First-principles data

| formula | space group | case | functional | mean electron effective mass [electron masses] |
|---|---|---|---|---|
| SnSi3O8 | Immm, no. 71 | - | GGA-PBE | 0.35 |
| Al2Ga2InP5 | Cm, no. 8 | cell parameters taken from InGa2Al2As5 | LDA | 0.09 |